Simulation summary

Task: estimate the linear response in r2SCAN result for hexagonal YMgRh4 (space group No. 186).
Answer: EPC constant λ calculated with r2SCAN 0.28

Task: estimate the linear response in r2SCAN result for rhombohedral CaTaN2 (space group No. 166).
Answer: EPC constant λ calculated with r2SCAN 1.24

Q: What does linear response in r2SCAN give for Hf3Tc3BeGe2 (space group P-62m)?
A: The EPC constant λ calculated with r2SCAN is 0.45.

Task: estimate the linear response in r2SCAN result for cubic PtGe2 (space group No. 225).
Answer: EPC constant λ calculated with r2SCAN 0.70